Computed values

- ordered Mo0.25W0.75Se1.5Te0.5, isolated sheet, uniaxial strain εyy = -1%, y in-plane and ⊥ shortest lattice vector: DFT (PBEsol) resulting in-plane strain in the transverse direction 0.176 %